{"formula": "Hf2Co", "sg": "I4/mcm", "xc": "LDA (VWN)", "electronic density of states near the Fermi level (within about 0.2 eV) [states/eV per atom]": 1.035}
{"formula": "InGa3NAs3", "sg": "Pmm2", "xc": "PBEsol", "atomic volume [Å^3/atom]": 20}
{"formula": "BeZn2SeTe2", "sg": "P63mc", "xc": "PBEsol", "remark": "without LO-TO splitting", "ω_max(Γ) [cm-1]": 515}
{"formula": "ordered CdGe0.5Si0.5N2", "sg": "I-4", "xc": "B3PW91", "calculated min. direct gap [eV]": 3.241}